{"formula": "IrAl8", "sg": "I4/mmm", "case": "-0.75% biaxial strain in the (110) plane", "xc": "HISS", "mean density of states in a window of roughly ±0.2 eV centred on EF [states/eV per atom]": 0.353, "E_strained − E_unstrained [meV atom⁻¹]": 1.210, "avg. in-plane stress (+ = tension) [GPa]": -1.831}
{"formula": "Ta3Mn2Ag", "sg": "P4/mmm", "case": "on the lattice of Hf3Mn2Ag", "xc": "r2SCAN meta-GGA", "mean density of states in a window of roughly ±0.2 eV centred on EF [states/eV per atom]": 0.796}
{"formula": "ZnGaSnBi3", "sg": "Imm2", "xc": "DFT (PBEsol)", "mean density of states in a window of roughly ±0.2 eV centred on EF [states/eV per atom]": 0.147, "arithmetic mean of the Voigt and Reuss shear moduli [GPa]": 16.90, "Young's modulus (Voigt–Reuss–Hill average) [GPa]": 44.50, "Poisson's ratio (Voigt–Reuss–Hill average)": 0.317, "vL (polycrystal) [km/s]": 2.938, "transverse wave speed cT in a polycrystalline solid [km/s]": 1.522}
{"formula": "FeMnPtPd2Ni3", "sg": "Pm", "case": "at 6 GPa", "xc": "r2SCAN meta-GGA", "mean density of states in a window of roughly ±0.2 eV centred on EF [states/eV per atom]": 0.715, "spin polarisation near the Fermi level [%]": -58.93, "largest local magnetic moment (spin contribution) [μ_B]": 3.726}
{"formula": "Lu3ZrAs4", "sg": "Cmmm", "xc": "optB86b-vdW", "mean density of states in a window of roughly ±0.2 eV centred on EF [states/eV per atom]": 0.247}
{"formula": "CrS", "sg": "P63/mmc", "case": "-1.2% biaxial strain in the (0001) plane", "xc": "r2SCAN meta-GGA", "mean density of states in a window of roughly ±0.2 eV centred on EF [states/eV per atom]": 0.840, "⟨vF⟩ [10⁵ m/s]": 2.864, "largest local magnetic moment (spin contribution) [μ_B]": 3.159, "local orbital moment on the most magnetic species [μ_B]": -0.018, "E_strained − E_unstrained [meV atom⁻¹]": 1.826, "avg. in-plane stress (+ = tension) [GPa]": -1.835, "observed": "unstrained CrS (C2/c): ordered moment = 3.4 μB (for Cr, 77 K)"}
{"formula": "Lu4ScAl5", "sg": "P4/mmm", "case": "on the lattice of Lu4ScIn5", "xc": "r2SCAN meta-GGA", "mean density of states in a window of roughly ±0.2 eV centred on EF [states/eV per atom]": 0.663}
{"formula": "CsMnVCl6", "sg": "P312", "xc": "DFT (PBEsol)", "mean density of states in a window of roughly ±0.2 eV centred on EF [states/eV per atom]": 0.772, "spin polarisation near the Fermi level [%]": 100, "largest local magnetic moment (spin contribution) [μ_B]": 4.352}